| crystal | symmetry | functional | volume [Å³/atom] |
|---|---|---|---|
| In<sub>6</sub>NP<sub>5</sub> | No. 25 | LDA | 23 |
| ZrIrZnIn | F-43m | TM | 17 |